When an O atom (neighbours Zn at 1.95 Å (which has 4 O), In at 2.18 Å (5 O), In at 2.21 Å (4 O), In at 2.26 Å (5 O); 3.16 Å from the defect) at an O vacancy (charge +1; the missing O was bonded to 2 In and 1 Zn; nearest metals In at 1.9 Å, In at 2.2 Å, Zn at 2.5 Å, Ga at 3.4 Å and Ga at 3.6 Å) in amorphous InGaZnO4 is calculated with HSE06 on r2SCAN geometries (remark: not checked against measurements; a learned potential made the glass; this form is never the stable one in HSE06), the isotropic component of the ¹⁷O hyperfine tensor is -35.9 MHz, the principal value of A(¹⁷O) with the smallest magnitude is -28.7 MHz, the intermediate-magnitude principal value of the ¹⁷O hyperfine tensor is -28.9 MHz and the oxygen-17 principal hyperfine parameter A of largest magnitude is -50.0 MHz. We ran DD-r2SCAN on interstitial Li in monoclinic HfO2 (P21/c) (in its lowest form at each charge) (remark: not checked against measurements) and found that its lowest principal elastic dipole moment at charge +1 and EF = Ev (positive sign: defect expands the lattice) is -3.0 eV, its intermediate principal value of the force dipole tensor (elastic dipole, positive for dilation of the crystal) in the +1 charge state, EF at the valence band top is 2.5 eV and its P_max(q = +1, EF = E_VBM), largest eigenvalue of the elastic dipole tensor (positive = expansion) is 8.1 eV.